| formula | method | remark | log10 of the forward rate constant in s⁻¹ (200 °C) | log10 of the forward rate constant in s⁻¹ (300 °C) | log10 of the forward rate constant in s⁻¹ (400 °C) | log10 of the backward rate constant in s⁻¹ (300 °C, per site at unit coverages) |
|---|---|---|---|---|---|---|
| surface reaction CH3CO_ads → CH3_ads + CO_ads over Ru(10-11) | harmonic transition-state theory on r2SCAN+rVV10//rev-vdW-DF2 | the same calculation in rev-vdW-DF2 missed its lab check on barriers | 3.1 | 4.9 | 6.2 | -2.4 |
| the reaction MoO2Cl* → MoOCl* + O* on Mo(321) | harmonic transition-state theory on RPBE//rev-vdW-DF2 | - | 9.3 | 9.9 | 10.3 | 4.8 |